compound & space group & case & theory & remark & result \\
\hline
gas-phase abstraction pathway from SiH(CH$_3$)$_3$ + NH$_2$ to SiH(CH$_2$)(CH$_3$)$_2$ + NH$_3$ & - & - & CCSD(T)//ωB97X-D3(BJ) & the same calculation in ωB97M-V missed its lab check on activation energies & enthalpy of activation at 298 K (doublet pathway, from separated reactants) 34.7 kJ/mol \\
Al3Sc & Pm-3m & L12 structure, in uniaxial strain normal to (110), lateral lattice held & DFT (r2SCAN) & - & length of the most stretched Al–Sc bond at 15% tensile strain 3.320 Å; length of the most stretched Al–Sc bond at 18% tensile strain 3.407 Å; length of the most stretched Al–Sc bond at 21% tensile strain 3.493 Å \\
single Sb impurity atom in amorphous BN with sp² bonding & - & -1 charge state, Fermi level at the middle of the gap, averaged over supercells using the most stable site in each & PBEsol on r²SCAN geometries & not checked against measurements; the glass is a bond-switching model; the guest binds to a flaw of the glass in some cells; an electronic state is unsure; the glass settled further in some cells & heat of solution relative to bulk Sb 1.23 eV; E$_{sol}$ vs. isolated Sb atom -1.87 eV \\
O-site F dopant in amorphous InGaZnO (In/Ga/Zn = 5/1/6) & - & E$_F$ at CBM, vs. ½F$_2$ and ½O$_2$, original O-site coordination: 1 Ga (1.84 Å) + 2 In (2.06, 2.16 Å) & HISS & a learned potential made the glass; not checked against measurements; one site in one model; includes a lasting rearrangement of the glass & energy of formation for charge state +1 -0.64 eV \\
In-Zn-O in the amorphous phase (In:Zn at. ratio 1:2) & - & H atom (of a hydroxyl; nearest O at 1.000 and 1.74 Å; its O has Zn at 1.92 Å (which has 4 O), Zn at 2.04 Å (4 O), In at 2.35 Å (6 O)) at interstitial H (charge -1; as a hydroxyl; nearest metals Zn at 2.3 Å, Zn at 2.4 Å, In at 2.8 Å, Zn at 3.0 Å and In at 3.0 Å) & DFT (r2SCAN) & such values missed their lab check, which had only other elements; a learned potential made the glass; it may ionize in a larger cell; metals trap two of the electrons, and in HSE06 such forms are almost never as stable as charge +1 & ²H quadrupole coupling constant C_Q 0.196 MHz; quadrupolar asymmetry parameter η$_Q$ 0.06 \\
attack of two HF molecules in water that cleaves the Si–O bond of Si(OSiH$_3$)$_3$-OSiH$_3$ (a molecular model of SiO$_2$) & - & with 3 extra water molecules treated explicitly, 1 mol L⁻¹ preassembled etchant, via an associative pathway & ωB97M-V/SMD//B3LYP-D4 & this method missed its lab check & ΔG of the reactant complex vs. separated reactants (25 °C) 36.8 kJ/mol; free energy of TS1 (Si–F formation with H transfer) relative to the isolated reactants at 25 °C 66.1 kJ/mol; ΔG(INT1, adduct) at 25 °C relative to separated reactants 63.4 kJ/mol; G$_{rel}$ of intermediate 2 (adduct, 25 °C, reference: reactants at infinite separation) 50.6 kJ/mol; Gibbs energy of the third reaction intermediate (adduct) minus the summed Gibbs energies of the individual reactants at 25 °C 54.5 kJ/mol; Gibbs free energy of TS3 (Si-O bond cleavage) relative to the separated reactants at 25 °C 54.5 kJ/mol \\
rhombohedral perovskite LAO & - & gadolinium on the aluminum site & DD-RSH-CAM & r2SCAN misplaces the host's 4f levels; the host's gap may be too wide & ε(+/0) − E$_v$ 1.20 eV; E$_c$ − ε(+/0) 5.22 eV \\
amorphous oxide with a metal composition of In:Ga:Zn = 5:1:3 & - & Zn atom (bonded to 4 O; 3.54 Å from the defect) at an O vacancy holding one H (charge +1; as H on metal; the missing O was bonded to 3 In and 1 Zn; nearest metals Zn at 1.9 Å, In at 2.1 Å, In at 2.2 Å, In at 2.8 Å and Zn at 3.0 Å) & HSE06 on r²SCAN geometries & such values missed their lab check; a learned potential made the glass & ⁶⁷Zn C_Q 28.2 MHz \\
gas-phase dissociation ZrCl3(dmae) → ZrCl2(dmae) + Cl & - & dmae: 2-dimethylaminoethoxo & r²SCAN-D4//ωB97X-D3(BJ) & not checked against measurements & bond strength (BDE, 0 K) 4.97 eV \\
wurtzite aluminum nitride & - & yttrium on the aluminum site adjacent to boron on the aluminum site, lowest formation energy configuration for each q & hybrid DFT (HSE06) & not checked against measurements & lowest principal value of the force dipole tensor at defect charge q = +1, Fermi level at the top of the valence band (positive when it dilates the crystal) 3.6 eV; intermediate principal double-force moment of the defect (elastic dipole, positive = expansive), charge +1, Fermi level at the top of the valence band 11.3 eV; largest principal value of the elastic dipole tensor in charge state +1 with the Fermi level at the VBM (positive for lattice expansion) 17.6 eV \\
Nb at an Ru site in a-Ru$_{50}$Zr$_{50}$ & - & average over sites & PBEsol on r²SCAN geometries & the same calculation in r2SCAN missed its lab check; a learned potential made the glass; some hops differ from the host atom's; sites were chosen for an easy hop of the host's atom & difference in vacancy-mediated diffusion activation energy from Ru self-diffusion, taken as barrier difference less vacancy binding energy 0.47 eV \\
Co(tmeda)Cl$_2$/Si$_2$Cl$_6$/H$_2$ thermal ALD process for CoSi$_2$ on Co/Si-terminated CoSi$_2$(110) & - & doses: 10 Pa for 2 s then 100 Pa for 10 s then 100 Pa for 10 s, with 5 s purges, tmeda: tetramethylethylenediamine & a mean-field microkinetic model on optB88-vdW//rev-vdW-DF2 (worse than guessing on published processes) & this model missed its lab check; growth from the precursor alone may be false; the model has no sink for the precursor's carbon, so any that stays limits growth; no growth of CoSi2; that may be false, as this functional puts deposition too far uphill; not yet steady & net GPC (Co, 100 °C) 0.041 atoms/nm²; net GPC (Si, 100 °C) 0.020 atoms/nm² \\
Al(CH$_3$)$_2$Cl adsorbed on the CO-precovered Al-terminated RuAl(100) surface (11.2 CO/nm²) & - & 1.07 nm² of surface per periodic cell & rev-vdW-DF2 & - & internal Al-C bond length of the adsorbate 1.95 Å; internal Al-Cl bond length of the adsorbate 2.13 Å \\
baddeleyite-type hafnia & - & silicon on the hafnium site adjacent to scandium on the hafnium site, charge -2, spin 1/2, about C1 symmetry, nucleus: Hf with 7 O at 2.03 to 2.25 Å, 3.44 Å from the atom with the most spin & r²SCAN on HSE06 geometries & - & ∫(ρ↑ − ρ↓) dV over the atom's Voronoi cell 0.010 electrons \\
bare GaAs(110) & - & band of the symmetric Si-C stretch of CH3 bonded to Si (one mode per cell) at the reacting site after the step SiMe3(NMe2) → SiMe3* + NMe2*, 1.4 nm² cell & r²SCAN+rVV10 & not checked against measurements; the product may have lower forms & out-of-plane IR intensity per cell 3.8 km/mol \\
clean rhenium (0001) surface & - & ordered monolayer of the amine C8H19N (R-NH2 → RNH2*, R = octyl), Γ = 4.36 molecules nm⁻², 2/cell & rev-vdW-DF2 & not checked against measurements & energy of reaction per attached molecule starting from the unfunctionalised substrate and the gas (negative if downhill) -1.54 eV; SAM formation energy per area vs the unfunctionalized surface and gas-phase precursor (favorable when negative) -6.7 eV/nm²; substrate workfunction (WF) before SAM deposition 5.28 eV \\